DFT results

According to r2SCAN, interstitial P diffusion in Ru2Al3 (I4/mmm, tetragonal) (highest TS for 3D diffusion, P coordination: 2 Al + 4 Ru, off-lattice host Al) has a shortest P-Al distance of 2.05 Å, a shortest P-Ru distance of 2.12 Å, a distance of P from the nearest ideal Al site (a vacated one) of 1.15 Å and a length of P's hop of 1.99 Å.